zinc-blende aluminum arsenide, O_{i} diffusion, path: the lowest for long-range travel, charge 0
functional: r2SCAN meta-GGA
remark: a rival form or path lies close; not checked against measurements
volume of migration, defined as +∂E_m/∂p: -6.8 Å3
lowest slope of migration energy vs. tensile biaxial strain in the (001) plane among hop orientations: 27 meV/%
dE_m/dε for in-plane biaxial strain, (001) plane (ε > 0 in tension, max. over orientations): 46 meV/%
lower limit over orientations of the slope of hopping barrier versus tensile strain, uniaxial loading along [110]: -6 meV/%
upper limit over orientations of the slope of hopping barrier versus tensile strain, uniaxial loading along [110]: 45 meV/%

α-germanium, Al_{i} diffusion, path: the lowest for long-range travel, charge +1
functional: r2SCAN meta-GGA
remark: this method missed its lab check
volume of migration, defined as +∂E_m/∂p: 3.5 Å3
dE_m/dε for in-plane biaxial strain, (001) plane (ε > 0 in tension): -20 meV/%
lower limit over orientations of the slope of hopping barrier versus tensile strain, uniaxial loading along [110]: -25 meV/%
upper limit over orientations of the slope of hopping barrier versus tensile strain, uniaxial loading along [110]: 5 meV/%

rock-salt titanium nitride, migration of the Pd_{Ti}–v_{Ti} pair, path: the lowest for long-range travel
functional: RPBE
remark: a rival form or path lies close; not checked against measurements
volume of migration, defined as +∂E_m/∂p: 5.3 Å3
lowest slope of migration energy vs. tensile biaxial strain in the (001) plane among hop orientations: -165 meV/%
dE_m/dε for in-plane biaxial strain, (001) plane (ε > 0 in tension, max. over orientations): -115 meV/%
lower limit over orientations of the slope of hopping barrier versus tensile strain, uniaxial loading along [100]: -68 meV/%
upper limit over orientations of the slope of hopping barrier versus tensile strain, uniaxial loading along [100]: -27 meV/%

α-quartz silica [#154], Pd_{i} diffusion, path: the lowest for long-range travel along one line, charge 0
functional: HSE06 hybrid DFT
remark: a rival form or path lies close; not checked against measurements
volume of migration, defined as +∂E_m/∂p: 4.7 Å3
dE_m/dε for in-plane biaxial strain, (001) plane (ε > 0 in tension): -9 meV/%
lower limit over orientations of the slope of hopping barrier versus tensile strain, uniaxial loading along [100]: -13 meV/%
upper limit over orientations of the slope of hopping barrier versus tensile strain, uniaxial loading along [100]: 0 meV/%

A-type lanthanum oxide, H_{i} diffusion, path: the lowest for long-range travel within one plane, charge +1
functional: GGA-PBEsol
remark: a rival form or path lies close; not checked against measurements
volume of migration, defined as +∂E_m/∂p: -0.4 Å3
dE_m/dε for in-plane biaxial strain, (001) plane (ε > 0 in tension): 121 meV/%
lower limit over orientations of the slope of hopping barrier versus tensile strain, uniaxial loading along [100]: 15 meV/%
upper limit over orientations of the slope of hopping barrier versus tensile strain, uniaxial loading along [100]: 42 meV/%

diamond cubic Si [Fd-3m], C migration by the vacancy mechanism, path: the lowest for long-range travel, on Si's site, paired with a vacancy of Si, charge -1
functional: HSE06 hybrid DFT
remark: a rival form or path lies close; the same calculation in r2SCAN missed its lab check
volume of migration, defined as +∂E_m/∂p: -8.7 Å3
lowest slope of migration energy vs. tensile biaxial strain in the (001) plane among hop orientations: -197 meV/%
dE_m/dε for in-plane biaxial strain, (001) plane (ε > 0 in tension, max. over orientations): 301 meV/%
lower limit over orientations of the slope of hopping barrier versus tensile strain, uniaxial loading along [110]: -186 meV/%
upper limit over orientations of the slope of hopping barrier versus tensile strain, uniaxial loading along [110]: 275 meV/%

rhodium [#225], O_{i} diffusion, path: the lowest for long-range travel
functional: RPBE
remark: the same calculation in PBEsol missed its lab check
volume of migration, defined as +∂E_m/∂p: 0.9 Å3
lowest slope of migration energy vs. tensile biaxial strain in the (111) plane among hop orientations: -116 meV/%
dE_m/dε for in-plane biaxial strain, (111) plane (ε > 0 in tension, max. over orientations): 11 meV/%
slope of the hopping barrier versus tensile strain for uniaxial loading along [100]: -6 meV/%

4H-SiC [P63mc], P migration by the vacancy mechanism, path: the lowest for long-range travel within one plane, on Si's site, paired with a vacancy of Si, charge +1
functional: HSE06 hybrid DFT
remark: a change of spin could lower the barrier; a rival form or path lies close; not checked against measurements
volume of migration, defined as +∂E_m/∂p: 12.5 Å3
dE_m/dε for in-plane biaxial strain, (001) plane (ε > 0 in tension): -186 meV/%
lower limit over orientations of the slope of hopping barrier versus tensile strain, uniaxial loading along [100]: -134 meV/%
upper limit over orientations of the slope of hopping barrier versus tensile strain, uniaxial loading along [100]: 47 meV/%

C [Fd-3m], Al migration by the interstitial mechanism, path: the lowest for long-range travel, charge +1
functional: r2SCAN meta-GGA
remark: this method missed its lab check
volume of migration, defined as +∂E_m/∂p: 1.2 Å3
lowest slope of migration energy vs. tensile biaxial strain in the (001) plane among hop orientations: -96 meV/%
dE_m/dε for in-plane biaxial strain, (001) plane (ε > 0 in tension, max. over orientations): -40 meV/%
lower limit over orientations of the slope of hopping barrier versus tensile strain, uniaxial loading along [110]: -362 meV/%
upper limit over orientations of the slope of hopping barrier versus tensile strain, uniaxial loading along [110]: 268 meV/%

monoclinic ZrO2 [P21/c], Ti migration by the vacancy mechanism, path: the lowest for long-range travel along one line, on Zr's site, paired with a vacancy of Zr, charge -4
functional: GGA-PBEsol
remark: a rival form or path lies close; not checked against measurements
volume of migration, defined as +∂E_m/∂p: 1.5 Å3
dE_m/dε for in-plane biaxial strain, (001) plane (ε > 0 in tension): -78 meV/%
slope of the hopping barrier versus tensile strain for uniaxial loading along [100]: -7 meV/%

zinc-blende gallium arsenide, B_{i} diffusion, path: the lowest for long-range travel, charge -1
functional: GGA-PBEsol
remark: a rival form or path lies close; the same calculation in r2SCAN missed its lab check
volume of migration, defined as +∂E_m/∂p: 2.6 Å3
lowest slope of migration energy vs. tensile biaxial strain in the (001) plane among hop orientations: -33 meV/%
dE_m/dε for in-plane biaxial strain, (001) plane (ε > 0 in tension, max. over orientations): 24 meV/%
lower limit over orientations of the slope of hopping barrier versus tensile strain, uniaxial loading along [110]: -25 meV/%
upper limit over orientations of the slope of hopping barrier versus tensile strain, uniaxial loading along [110]: 13 meV/%

hcp Ru [P63/mmc], Si migration by the vacancy mechanism, path: the lowest for long-range travel, on Ru's site, paired with a vacancy of Ru
functional: GGA-PBEsol
remark: a rival form or path lies close; this method missed its lab check
volume of migration, defined as +∂E_m/∂p: 1.9 Å3
dE_m/dε for in-plane biaxial strain, (001) plane (ε > 0 in tension): -85 meV/%
lower limit over orientations of the slope of hopping barrier versus tensile strain, uniaxial loading along [100]: -75 meV/%
upper limit over orientations of the slope of hopping barrier versus tensile strain, uniaxial loading along [100]: 56 meV/%

wurtzite AlN [P63mc], H migration by the interstitial mechanism, path: the lowest for long-range travel within one plane, charge +1
functional: HSE06 hybrid DFT
remark: a rival form or path lies close; not checked against measurements
volume of migration, defined as +∂E_m/∂p: -3.9 Å3
dE_m/dε for in-plane biaxial strain, (001) plane (ε > 0 in tension): 116 meV/%
lower limit over orientations of the slope of hopping barrier versus tensile strain, uniaxial loading along [100]: 7 meV/%
upper limit over orientations of the slope of hopping barrier versus tensile strain, uniaxial loading along [100]: 109 meV/%

beta-Ga2O3 [C2/m], Mn migration by the interstitial mechanism, path: the lowest for long-range travel along one line, charge +2
functional: r2SCAN meta-GGA
remark: a rival form or path lies close; not checked against measurements
volume of migration, defined as +∂E_m/∂p: -3.7 Å3

rutile GeO2 [P42/mnm], Ga migration by the interstitial mechanism, path: the lowest for long-range travel along one line, charge +3
functional: r2SCAN meta-GGA
remark: a rival form or path lies close; not checked against measurements
volume of migration, defined as +∂E_m/∂p: -0.5 Å3
dE_m/dε for in-plane biaxial strain, (001) plane (ε > 0 in tension): -81 meV/%
slope of the hopping barrier versus tensile strain for uniaxial loading along [100]: -21 meV/%

body-centered cubic niobium, migration of the Zn_{Nb}–v_{Nb} pair, path: the lowest for long-range travel
functional: r2SCAN meta-GGA
remark: an unconfirmed saddle; the same calculation in PBEsol missed its lab check
volume of migration, defined as +∂E_m/∂p: 2.0 Å3
lowest slope of migration energy vs. tensile biaxial strain in the (110) plane among hop orientations: -70 meV/%
dE_m/dε for in-plane biaxial strain, (110) plane (ε > 0 in tension, max. over orientations): 50 meV/%
slope of the hopping barrier versus tensile strain for uniaxial loading along [100]: -7 meV/%

fcc copper, vacancy-mediated vanadium diffusion on the Cu sublattice, path: the lowest for long-range travel
functional: GGA-PBEsol
remark: this method missed its lab check
volume of migration, defined as +∂E_m/∂p: 1.6 Å3
lowest slope of migration energy vs. tensile biaxial strain in the (111) plane among hop orientations: -25 meV/%
dE_m/dε for in-plane biaxial strain, (111) plane (ε > 0 in tension, max. over orientations): -18 meV/%
lower limit over orientations of the slope of hopping barrier versus tensile strain, uniaxial loading along [100]: -65 meV/%
upper limit over orientations of the slope of hopping barrier versus tensile strain, uniaxial loading along [100]: 36 meV/%

Au [Fm-3m], Ag migration by the vacancy mechanism, path: the lowest for long-range travel, on Au's site, paired with a vacancy of Au
functional: GGA-PBEsol
remark: a rival form or path lies close; this method missed its lab check
volume of migration, defined as +∂E_m/∂p: 2.9 Å3
lowest slope of migration energy vs. tensile biaxial strain in the (111) plane among hop orientations: -31 meV/%
dE_m/dε for in-plane biaxial strain, (111) plane (ε > 0 in tension, max. over orientations): -8 meV/%
lower limit over orientations of the slope of hopping barrier versus tensile strain, uniaxial loading along [100]: -54 meV/%
upper limit over orientations of the slope of hopping barrier versus tensile strain, uniaxial loading along [100]: 23 meV/%

α-alumina, Ag_{i} diffusion, path: the lowest for long-range travel within one plane, charge +1
functional: GGA-PBEsol
remark: a rival form or path lies close; not checked against measurements
volume of migration, defined as +∂E_m/∂p: -0.1 Å3
dE_m/dε for in-plane biaxial strain, (001) plane (ε > 0 in tension): -40 meV/%
lower limit over orientations of the slope of hopping barrier versus tensile strain, uniaxial loading along [100]: -92 meV/%
upper limit over orientations of the slope of hopping barrier versus tensile strain, uniaxial loading along [100]: 71 meV/%

C54 titanium disilicide [#70], migration of the Ag_{Ti}–v_{Ti} pair, path: the lowest for long-range travel along one line
functional: RPBE
remark: a rival form or path lies close; not checked against measurements
volume of migration, defined as +∂E_m/∂p: 9.0 Å3
dE_m/dε for in-plane biaxial strain, (001) plane (ε > 0 in tension): -124 meV/%
slope of the hopping barrier versus tensile strain for uniaxial loading along [100]: -73 meV/%

rutile tin dioxide [#136], Cl_{i} diffusion, path: the lowest for long-range travel along one line, charge +1
functional: r2SCAN meta-GGA
remark: a rival form or path lies close; not checked against measurements
volume of migration, defined as +∂E_m/∂p: -0.1 Å3
dE_m/dε for in-plane biaxial strain, (001) plane (ε > 0 in tension): -109 meV/%
lower limit over orientations of the slope of hopping barrier versus tensile strain, uniaxial loading along [100]: -55 meV/%
upper limit over orientations of the slope of hopping barrier versus tensile strain, uniaxial loading along [100]: 11 meV/%

wurtzite gallium nitride [#186], Al_{i} diffusion, path: the lowest for long-range travel within one plane, charge +1
functional: r2SCAN meta-GGA
remark: a rival form or path lies close; not checked against measurements
volume of migration, defined as +∂E_m/∂p: 0.5 Å3
dE_m/dε for in-plane biaxial strain, (001) plane (ε > 0 in tension): -71 meV/%
lower limit over orientations of the slope of hopping barrier versus tensile strain, uniaxial loading along [100]: -78 meV/%
upper limit over orientations of the slope of hopping barrier versus tensile strain, uniaxial loading along [100]: 32 meV/%

InGaZnO4 [P2/m], Co migration by the interstitial mechanism, with its cations ordered, path: the lowest for long-range travel along one line, charge +2
functional: GGA-PBEsol
remark: a rival form or path lies close; not checked against measurements
volume of migration, defined as +∂E_m/∂p: -1.1 Å3

zinc-blende indium phosphide [#216], migration of the As_{P}–v_{P} pair, path: the lowest for long-range travel, charge +1
functional: HSE06 hybrid DFT
remark: a rival form or path lies close; the same calculation in r2SCAN missed its lab check
volume of migration, defined as +∂E_m/∂p: 9.6 Å3
lowest slope of migration energy vs. tensile biaxial strain in the (001) plane among hop orientations: -149 meV/%
dE_m/dε for in-plane biaxial strain, (001) plane (ε > 0 in tension, max. over orientations): 127 meV/%
lower limit over orientations of the slope of hopping barrier versus tensile strain, uniaxial loading along [110]: -104 meV/%
upper limit over orientations of the slope of hopping barrier versus tensile strain, uniaxial loading along [110]: 69 meV/%

ordered Hf0.5Zr0.5O2 [#7], Cr_{i} diffusion, an ordered alloy, path: the lowest for long-range travel along one line, charge 0
functional: GGA-PBEsol
remark: a change of spin could lower the barrier; a rival form or path lies close; not checked against measurements
volume of migration, defined as +∂E_m/∂p: 3.9 Å3

bixbyite indium oxide, migration of the F_{O}–v_{O} pair, path: the lowest for long-range travel, charge +3
functional: HSE06 hybrid DFT
remark: the pair may not be bound; a rival form or path lies close; not checked against measurements
volume of migration, defined as +∂E_m/∂p: 3.5 Å3
lowest slope of migration energy vs. tensile biaxial strain in the (001) plane among hop orientations: -70 meV/%
dE_m/dε for in-plane biaxial strain, (001) plane (ε > 0 in tension, max. over orientations): -11 meV/%
lower limit over orientations of the slope of hopping barrier versus tensile strain, uniaxial loading along [110]: -52 meV/%
upper limit over orientations of the slope of hopping barrier versus tensile strain, uniaxial loading along [110]: 31 meV/%

hexagonal close-packed titanium, migration of the Ge_{Ti}–v_{Ti} pair, path: the lowest for long-range travel within one plane
functional: r2SCAN meta-GGA
remark: a rival form or path lies close; the same calculation in PBEsol missed its lab check
volume of migration, defined as +∂E_m/∂p: 2.3 Å3
dE_m/dε for in-plane biaxial strain, (001) plane (ε > 0 in tension): -91 meV/%
lower limit over orientations of the slope of hopping barrier versus tensile strain, uniaxial loading along [100]: -64 meV/%
upper limit over orientations of the slope of hopping barrier versus tensile strain, uniaxial loading along [100]: 43 meV/%

CuAu-I ordered InGaAs2 [P-4m2], Zn migration by the interstitial mechanism, an ordered alloy, path: the lowest for long-range travel within one plane, charge +2
functional: HSE06 hybrid DFT
remark: a rival form or path lies close; not checked against measurements
volume of migration, defined as +∂E_m/∂p: -4.2 Å3
dE_m/dε for in-plane biaxial strain, (001) plane (ε > 0 in tension): 18 meV/%
minimum strain derivative of the migration barrier over orientations, for tensile strain under uniaxial stress along [100] of the tetragonal cell: 6 meV/%
max. dE_m/dε over orientations (uniaxial stress ∥ [100], tetragonal cell, tensile ε > 0): 12 meV/%

periclase (magnesium oxide), migration of the Ni_{Mg}–v_{Mg} pair, path: the lowest for long-range travel, charge -2
functional: GGA-PBEsol
remark: a rival form or path lies close; not checked against measurements
volume of migration, defined as +∂E_m/∂p: 5.6 Å3

fcc aluminum, N_{i} diffusion, path: the lowest for long-range travel
functional: GGA-PBEsol
remark: this method missed its lab check
volume of migration, defined as +∂E_m/∂p: -0.6 Å3
lowest slope of migration energy vs. tensile biaxial strain in the (111) plane among hop orientations: -16 meV/%
dE_m/dε for in-plane biaxial strain, (111) plane (ε > 0 in tension, max. over orientations): 14 meV/%
lower limit over orientations of the slope of hopping barrier versus tensile strain, uniaxial loading along [100]: -20 meV/%
upper limit over orientations of the slope of hopping barrier versus tensile strain, uniaxial loading along [100]: 42 meV/%

alpha-tungsten, migration of the Ag_{W}–v_{W} pair, path: the lowest for long-range travel
functional: RPBE
remark: the same calculation in PBEsol missed its lab check
volume of migration, defined as +∂E_m/∂p: 1.0 Å3
lowest slope of migration energy vs. tensile biaxial strain in the (110) plane among hop orientations: -93 meV/%
dE_m/dε for in-plane biaxial strain, (110) plane (ε > 0 in tension, max. over orientations): 49 meV/%
lower limit over orientations of the slope of hopping barrier versus tensile strain, uniaxial loading along [100]: -9 meV/%
upper limit over orientations of the slope of hopping barrier versus tensile strain, uniaxial loading along [100]: -7 meV/%

monoclinic HfO2 [P21/c], Ti migration by the interstitial mechanism, path: the lowest for long-range travel along one line, charge +4
functional: r2SCAN meta-GGA
remark: a rival form or path lies close; not checked against measurements
volume of migration, defined as +∂E_m/∂p: 9.3 Å3
dE_m/dε for in-plane biaxial strain, (001) plane (ε > 0 in tension): -7 meV/%
slope of the hopping barrier versus tensile strain for uniaxial loading along [100]: -84 meV/%